Calculations on polar orthorhombic (Pca21) ZrO2 with Ti on 6.25% of the cation sites ((001) film at +2% biaxial strain, one quasi-random Zr30Ti2O64 cell) with r2SCAN+rVV10 (remark: not checked against measurements) yield a computed bandgap energy (counting any defect levels) of 3.5 eV. With B2GP-PLYP-D3(BJ)//ωB97X-D3(BJ), we obtain for the reaction MoOCl(g) + e⁻ → MoCl(g) + O⁻(g) (remark: not checked against measurements) a reaction threshold energy from thermochemistry at 0 K of 5.03 eV. Calculations on substitutional S on the Sc sublattice at the Σ3 (112)/[1-10] STGB in L1_2 Al3Sc (one solute atom per 1.64 nm²) with GGA-PBEsol (remark: not checked against measurements) yield an energy change on moving the solute from a substitutional site in bulk Al3Sc to the most stable segregation site of -1.87 eV. Calculations on the reaction SiCl(NH2)2(g) + e⁻ → Si(NH2)2⁺(g) + Cl(g) + 2e⁻ with PBE0-D3(BJ)//ωB97X-D3(BJ) (remark: not checked against measurements) yield a reaction threshold energy from thermochemistry at 0 K of 11.00 eV. With transition-state theory on optB88-vdW//r2SCAN+rVV10, we obtain for MoO2Cl2 adsorbed on a full inhibitor layer of (dimethylamino)trimethylsilane (bound by SiMe3(NMe2) + H* → SiC3H9* + C2H7N; 2.5 per nm²) on OH-terminated amorphous HfO2 (6.7 OH nm⁻²) (1.19 nm² cell) (remark: not checked against measurements; one patch of a glass that a learned potential made; with estimated vibrations) an Arrhenius activation energy for molecular desorption (400 °C) of 1.04 eV, a 250 °C rate constant for desorption as the intact molecule, as log10(k/s⁻¹) of 7.7, a 400 °C rate constant for desorption as the intact molecule, as log10(k/s⁻¹) of 10.0 and a 550 °C rate constant for desorption as the intact molecule, as log10(k/s⁻¹) of 11.4. Calculations on the reaction Ru(C5H5)(CO)2* + H2 → RuH(CO)2* + CpH on amorphous SiO2 with 4.1 OH per nm², carrying the product of O-H* + RuCpEt(CO)2 → O-Ru(C5H5)(CO)2* + C2H6 (1.45 nm² cell, gas at 10 Pa) with transition-state theory on rev-vdW-DF2//r2SCAN+rVV10 (remark: not checked against measurements; one patch of a glass that a learned potential made; other bonds change too; the precursor's own reaction is doubtful; the slab has a lower form; with estimated vibrations) yield a log10 of net reaction events per site per second at 150 °C, disregarding competing reactions of -17.6, a log10 of net reaction events per site per second at 250 °C, disregarding competing reactions of -13.6, a log10 of net reaction events per site per second at 350 °C, disregarding competing reactions of -10.8 and a log10 of net reaction events per site per second at 450 °C, disregarding competing reactions of -8.7. Calculations on Ga-doped anatase TiO2 with 2 Ga substituting for Ti and 1 oxygen vacancy per 16 formula units (lowest arrangement found, stress-free, space group P2/m) with r2SCAN+rVV10 (remark: not checked against measurements; its symmetry isn't settled) yield an effective CN of Ga atoms of 5, a largest gallium shift from the ideal position of 0.29 angstrom and a largest oxygen shift from the ideal position of 1.21 angstrom. Calculations on one Fe atom on free-standing graphene with a Stone-Wales defect with r2SCAN+rVV10 (remark: this method missed its lab check) yield an E_sheet + E_free atom − E_sheet+atom at the most stable site of 1.42 eV, an energy of the transition state for crossing the sheet, with the free atom as zero of 1.59 eV, an energy at the most stable site relative to bulk Fe of 3.46 eV, a ΔETS for passing through the sheet (ref. bulk Fe) of 6.48 eV, a ΔE at the most stable site, relative to an adatom on the defect-free sheet of -0.76 eV and an energy at the through-sheet saddle point with respect to an adatom on the defect-free sheet of 2.25 eV. Calculations on a Ga atom (bonded to 4 O; 2.80 Å from the defect) at an O vacancy (charge +2; the missing O was bonded to 1 In, 2 Ga and 1 Zn; nearest metals Ga at 2.3 Å, In at 2.4 Å, Ga at 2.5 Å, Ga at 2.8 Å and Zn at 2.9 Å) in amorphous InGaZnO4 with HSE06 on r2SCAN geometries (remark: such values missed their lab check; a learned potential made the glass) yield a C_Q(⁷¹Ga) of 13.5 MHz. Calculations on a Ga atom (with a share of the trapped electrons; neighbours O at 1.85, 1.85 and 1.87 Å; nearest metal In at 2.56 Å; 2.82 Å from the defect) at interstitial H (charge -1; as a hydroxyl; nearest metals Ga at 2.5 Å, In at 2.7 Å, Ga at 2.8 Å, In at 3.0 Å and Zn at 3.1 Å) in amorphous In-Ga-Zn oxide (In:Ga:Zn = 1:1:2) with r2SCAN meta-GGA (remark: such values missed their lab check; a learned potential made the glass; the structure isn't a minimum in HSE06; metals trap two of the electrons, and in HSE06 such forms are almost never as stable as charge +1; includes a lasting rearrangement of the glass) yield a C_Q(⁷¹Ga) of -8.1 MHz and a quadrupolar asymmetry parameter ηQ of 0.37. With r2SCAN meta-GGA, we obtain for the N-for-O substitution in amorphous Ga-Zn oxide with 1 Ga to every 5 Zn (charge 0, with N bonded to Ga at 1.87 Å, Zn at 1.90 Å, Zn at 1.96 Å) (remark: a learned potential made the glass) a Bader charge on that N atom of -1.15 e. Calculations on the nearest metal to an H on metal at an O vacancy holding two H (charge 0) in amorphous oxide of In and Zn in the atomic ratio 1:3 with LAK on r2SCAN geometries (remark: such values missed their lab check; a learned potential made the glass; some sites include a lasting rearrangement of the glass) yield a magnitude of the ⁶⁷Zn quadrupole coupling constant C_Q, averaged over 7 sites where the metal is Zn of 20.1 MHz, a smallest absolute ⁶⁷Zn quadrupole coupling constant C_Q among 7 sites occupied by Zn of 14.4 MHz, a max abs(C_Q) of ⁶⁷Zn over 7 sites where the atom is Zn of 31.0 MHz and a 1σ scatter of absolute ⁶⁷Zn C_Q values over 7 sites occupied by Zn of 5.3 MHz. Calculations on Zr on Nb's site in ferroelectric LiNbO3 (R3c) with HSE06 hybrid DFT yield a nearest-neighbour Zr–O distance, charge state +3 of 1.93 angstrom, an off-center distance of the Zr dopant, charge state +3 of 0.35 angstrom, a nearest-neighbour Zr–O distance, charge state -1 of 2.00 angstrom and an off-center distance of the Zr dopant, charge state -1 of 0.03 angstrom. Calculations on ZrCo2Si2 (I4/mmm) with RPBE + Boltzmann transport (remark: the same calculation in r2SCAN missed its lab check) yield a phonon-limited electrical resistivity along a at 373 K of 25.7 μΩ-cm, a c-axis phonon-limited resistivity at 373 K of 10.7 μΩ-cm and a direction-averaged phonon-limited resistivity at 373 K of 17.5 μΩ-cm. Calculations on gaseous TaMeCl3⁻ (triplet, anion of: trichloro(methyl)tantalum) with ωB97X-D3(BJ) (remark: a ground state's spin is unsure) yield a d(Ta–C) of 2.187 angstrom, a distance between the central Ta atom and a coordinating Cl atom of 2.394 angstrom, a minimum C-Ta-Cl angle of 105 deg, a ∠(C–Ta–Cl)_max of 110 deg, a θ_min(Cl–Ta–Cl) of 111 deg and a maximum Cl-Ta-Cl angle of 115 deg. Calculations on cleavage of the free Ir(O2CH) cation into Ir⁺ and a neutral O2CH fragment with ωB97M-V//ωB97X-D3(BJ) (remark: not checked against measurements; a ground state's spin is unsure) yield an E_diss at 0 K of 4.13 eV. With r2SCAN meta-GGA, we obtain for the Σ5 (430)/(100)[001] asymmetric tilt grain boundary in bcc Mo (remark: not checked against measurements) a work of separation per unit area of 4.58 J m⁻². Calculations on the gas-phase silylation InCl3 + SiH2Cl2 → In(SiHCl2)Cl2 + HCl with transition-state theory with Eckart tunneling on r2SCAN-D4//ωB97X-D3(BJ) (remark: not checked against measurements) yield a log10 k at 100 °C (high-pressure limit, k in cm³ molecule⁻¹ s⁻¹) of -31.8, a log10 k at 200 °C (high-pressure limit, k in cm³ molecule⁻¹ s⁻¹) of -28.2, a log10 k at 300 °C (high-pressure limit, k in cm³ molecule⁻¹ s⁻¹) of -25.8 and a log10 k at 400 °C (high-pressure limit, k in cm³ molecule⁻¹ s⁻¹) of -24.0. With LAK + Boltzmann transport with a constant mean free path, we obtain for HfNi4P2 (P4_2/mnm) (r2SCAN structure) (remark: the same calculation in r2SCAN missed its lab check) a 1/(e·abs(mean RH)) at 295 K of 7.66 ×10²² cm⁻³ and a Hall mobility at 295 K divided by the mean free path in nm of 0.685 cm²/Vs. Calculations on the α-PbO2-type polymorph of TiO2 with 1 substitutional Sr (Ti site) and 1 O vacancy per 16 TiO2 units (lowest arrangement found, stress-free) with HSE06 on r2SCAN+rVV10 geometries (remark: the same calculation in r2SCAN+rVV10 missed its lab check; the rutile cell is partly reconstructed; the rutile cell can't hold a distortion that may lower it; the α-PbO2-type cell is partly reconstructed; these methods wrongly put other TiO2 phases below rutile; the α-PbO2-type cell's phonons weren't tested) yield a ΔE vs. rutile of -40.9 meV per formula unit. With harmonic transition-state theory on r2SCAN+rVV10//rev-vdW-DF2, we obtain for the reaction AlCpI2* → AlCpI* + I* on Al-terminated Al3Ta(110) (remark: the same calculation in rev-vdW-DF2 missed its lab check on barriers) a decadic logarithm of the forward rate coefficient in s⁻¹ at 200 °C of 9.7, a decadic logarithm of the forward rate coefficient in s⁻¹ at 300 °C of 10.2, a decadic logarithm of the forward rate coefficient in s⁻¹ at 400 °C of 10.5, a log₁₀(k_−1/s⁻¹), reverse step, per site with θ = 1 for each reacting adsorbate, T = 300 °C of 12.4 and a log10 of the reaction probability per incident gas molecule at 300 °C of 0.0. Calculations on the reaction Ir(MeCp)* → Ir(cyclo[C(CH2)CHCHCHCH])* + H* on Ir(111) with r2SCAN+rVV10//rev-vdW-DF2 (remark: the same calculation in rev-vdW-DF2 missed its lab check; the barrier may be too low, as DFT didn't follow the whole path) yield a barrier height from the adsorbed reactant to the transition state of 1.03 eV. Calculations on an aluminum interstitial defect (Al_i) in boron nitride (BN) (F-43m) with DD-RSH-CAM (remark: a lower state may be missing; the guest may have taken a host atom's site; this method missed its lab check on levels) yield an E_ZPL (hole capture, initial charge 0) of 4.06 eV, an E_rel (h⁺ capture at q = 0) of 1.18 eV, a mean phonon energy ħω for hole capture at q = 0 of 109 meV, a lower bound on the Huang–Rhys factor S for hole capture in charge state 0 of 10.8, a classical NMP hole-capture barrier (initial charge state 0) of 1.75 eV and a luminescence band maximum for radiative capture of a hole by the defect with charge 0 of 2.88 eV. With DFT-LDA, we obtain for Sc-substituted polar orthorhombic ZrO2 with Sc on 6.25% of cation sites and 1.56% of the O sites vacant to compensate it ((001) film at -2% biaxial strain, one quasi-random Zr30Sc2O63 cell, uniform polarization reversal through the tetragonal structure) (remark: not checked against measurements) a ferroelectric switching barrier of 23.3 meV per formula unit, an energy difference between the reversed and initial states at fixed dopant positions of 4.5 meV per formula unit and a spontaneous polarization Ps (half the switched charge along c) of 56.6 μC cm⁻². With DFT-LDA, we obtain for tetragonal ZrO2 (P42/nmc) doped with nitrogen on 3.12% of the anion sites, charge-balanced by oxygen vacancies on 1.56% of the O sites (stress-free, Zr32O61N2 cell) (remark: not checked against measurements) a mean electronic dielectric constant of 5.72. Calculations on O interstitial in amorphous Ga-Zn-O (Ga:Zn = 2:1) (charge -2, as an oxide ion, with O bonded to Zn at 1.94 Å, Ga at 2.00 Å, Zn at 2.03 Å, Zn at 2.16 Å) with r2SCAN meta-GGA (remark: a learned potential made the glass) yield an ω_max of the defect (harmonic, host fixed) of 500 cm^-1 and a Bader charge on that O atom of -1.29 e. With ωB97M-V//ωB97X-D3(BJ), we obtain for the gas-phase dissociative electron attachment e⁻ + n-C4H10 → CH3CHCH2CH3⁻ + H (parent molecule: butane) (remark: not checked against measurements) a reaction threshold energy from thermochemistry at 0 K of 4.32 eV. With ωB97M-V//ωB97X-D3(BJ), we obtain for gas-phase bond cleavage in IrO2Br2⁻ yielding IrO2Br + Br⁻ (remark: not checked against measurements; unsure, as CCSD(T) disagrees) an E_diss at 0 K of 1.80 eV. With harmonic transition-state theory on RPBE//rev-vdW-DF2, we obtain for the reaction SiBrI2* → SiI2* + Br* on Si-terminated tetragonal MoSi2(112) (remark: a pose with a barely broken bond is lower; the surface itself rearranges) a log₁₀(k_−1/s⁻¹), reverse step, per site with θ = 1 for each reacting adsorbate, T = 300 °C of 5.4. With PBE0-D3(BJ)//ωB97X-D3(BJ), we obtain for the gas-phase dissociative ionization e⁻ + HfMe → Hf⁺ + CH3 + 2 e⁻ (remark: not checked against measurements; an atom's spin-orbit lowering may be too small) a reaction threshold energy from thermochemistry at 0 K of 9.53 eV. Calculations on the aqueous oxidation of the Si-H bond of SiH(SiH3)2-H (a cluster model of silicon) by H2O2 with H3O⁺ (3 further explicit waters, etchant at 1 mol/L, its parts already together, one-step oxidation) with ωB97M-V/C-PCM//B3LYP-D4 (remark: this method missed its lab check; the change with temperature is unreliable; probably too high, as this functional overestimates saddles with a long O-O bond) yield a per-bond log10 TST rate (rate in s⁻¹) for 1 M preassociated etchant at T = 80 °C of -9.2. With vdW-DF2, we obtain for Si2Cl6 adsorbed on the clean Co(0001) surface (coverage 1.19 per nm², intact) (remark: the same calculation in r2SCAN+rVV10 missed its lab check; at best metastable, as a reacted form is lower in r2SCAN+rVV10) an adsorption energy (negative if bound) of -0.49 eV.